DFT results

Within PET-OMAD-S (machine-learned potential), ScPt2Sn (I4/mmm, tetragonal) is found to have an elastic stiffness constant C44 of 64.80 GPa, a Hill-averaged Poisson ratio of 0.430, a polycrystalline longitudinal elastic wave velocity v_l of 3.658 km/s, a transverse elastic wave velocity in the polycrystal of 1.284 km/s and a Debye temperature from elastic wave velocities of 167.8 K.
Within PET-OMat-S (machine-learned potential), ScNiCuZn (F-43m, cubic) is found to have an elastic stiffness constant C44 of 23.71 GPa, a Hill-averaged Poisson ratio of 0.386, a polycrystalline longitudinal elastic wave velocity v_l of 4.683 km/s, a transverse elastic wave velocity in the polycrystal of 2.018 km/s and a Debye temperature from elastic wave velocities of 279.9 K.
AgCu2I4 (P-42m) was studied in HSE06, where its elastic stiffness constant C44 equals 8.59 GPa, its Hill-averaged Poisson ratio equals 0.358, its polycrystalline longitudinal elastic wave velocity v_l equals 2.291 km/s, its transverse elastic wave velocity in the polycrystal equals 1.077 km/s and its Debye temperature from elastic wave velocities equals 112.3 K.
Within SevenNet-l3i5+D3(BJ) (machine-learned potential), SeP2O6F2 (P-3) is found to have an elastic stiffness constant C44 of 18.73 GPa and a Hill-averaged Poisson ratio of 0.208.
RbNaZn2Sb2 (P-3m1, trigonal) was studied in PET-OMat-S (machine-learned potential), where its elastic stiffness constant C44 equals 10.32 GPa, its Hill-averaged Poisson ratio equals 0.203, its polycrystalline longitudinal elastic wave velocity v_l equals 3.314 km/s, its transverse elastic wave velocity in the polycrystal equals 2.024 km/s and its Debye temperature from elastic wave velocities equals 212.7 K.
Within PET-OMat-S (machine-learned potential), WRuCu2 (I-4m2, tetragonal) is found to have an elastic stiffness constant C44 of 94.72 GPa and a Hill-averaged Poisson ratio of 0.360.
Within PET-OMAD-S (machine-learned potential), ScInS2 (R3m, rhombohedral) is found to have an elastic stiffness constant C44 of 22.25 GPa, a Hill-averaged Poisson ratio of 0.270, a polycrystalline longitudinal elastic wave velocity v_l of 4.489 km/s, a transverse elastic wave velocity in the polycrystal of 2.520 km/s and a Debye temperature from elastic wave velocities of 300.2 K.
Within SevenNet-l3i5 (machine-learned potential), BaPdGa (P-6m2, hexagonal) is found to have an elastic stiffness constant C44 of 13.03 GPa, a Hill-averaged Poisson ratio of 0.398, a polycrystalline longitudinal elastic wave velocity v_l of 3.034 km/s, a transverse elastic wave velocity in the polycrystal of 1.248 km/s and a Debye temperature from elastic wave velocities of 138.1 K.
BeCd2HgTe4 (I-42m, tetragonal) was studied in PET-OMat-S (machine-learned potential), where its elastic stiffness constant C44 equals 23.20 GPa, its highest phonon frequency at q = 0 for the cell used in the calculation equals 410.8 1/cm, its alloy formation enthalpy from the I-42m parent compounds BeCd3Te4 and BeHg3Te4 equals 0.616 meV per atom, its Hill-averaged Poisson ratio equals 0.307, its polycrystalline longitudinal elastic wave velocity v_l equals 3.191 km/s and its transverse elastic wave velocity in the polycrystal equals 1.682 km/s.
RbBa2SbO (P4/mmm) was studied in GGA-PBEsol, where its elastic stiffness constant C44 equals 20.13 GPa, its Hill-averaged Poisson ratio equals 0.238, its polycrystalline longitudinal elastic wave velocity v_l equals 3.683 km/s, its transverse elastic wave velocity in the polycrystal equals 2.160 km/s and its Debye temperature from elastic wave velocities equals 226.9 K.
Within GGA-PBEsol, BaLaAuGa (F-43m, cubic) is found to have an elastic stiffness constant C44 of 21.34 GPa, a Hill-averaged Poisson ratio of 0.337, a polycrystalline longitudinal elastic wave velocity v_l of 2.998 km/s, a transverse elastic wave velocity in the polycrystal of 1.485 km/s and a Debye temperature from elastic wave velocities of 163.3 K.
HfPdAgCd (F-43m, cubic) was studied in GGA-PBEsol, where its elastic stiffness constant C44 equals 69.90 GPa and its Hill-averaged Poisson ratio equals 0.385.
Within PET-OMAD-S (machine-learned potential), Nb3W5 (I-4m2) is found to have an elastic stiffness constant C44 of 80.57 GPa, a Hill-averaged Poisson ratio of 0.342, a polycrystalline longitudinal elastic wave velocity v_l of 4.783 km/s, a transverse elastic wave velocity in the polycrystal of 2.342 km/s and a Debye temperature from elastic wave velocities of 308.9 K.
Within GGA-PBEsol, CdPtSn (F-43m, cubic) is found to have an elastic stiffness constant C44 of 27.45 GPa, a direction-averaged ω_p of 7.430 eV, a direction-averaged ρλ of 9.556 10⁻¹⁶ Ω m², a Hill-averaged Poisson ratio of 0.390, a polycrystalline longitudinal elastic wave velocity v_l of 3.596 km/s and a transverse elastic wave velocity in the polycrystal of 1.527 km/s.
Within MACE-MPA-0+D3(BJ) (machine-learned potential), SrAl2S4 (strontium thioaluminate) (I422, tetragonal) is found to have an elastic stiffness constant C44 of 30.89 GPa, a Hill-averaged Poisson ratio of 0.246, a polycrystalline longitudinal elastic wave velocity v_l of 5.364 km/s, a transverse elastic wave velocity in the polycrystal of 3.111 km/s and a Debye temperature from elastic wave velocities of 362.3 K.
Within SevenNet-l3i5 (machine-learned potential), Hf3C2N (I4/mmm, tetragonal) is found to have an elastic stiffness constant C44 of 142.8 GPa, a Hill-averaged Poisson ratio of 0.246, a polycrystalline longitudinal elastic wave velocity v_l of 5.992 km/s, a transverse elastic wave velocity in the polycrystal of 3.478 km/s and a Debye temperature from elastic wave velocities of 497.5 K.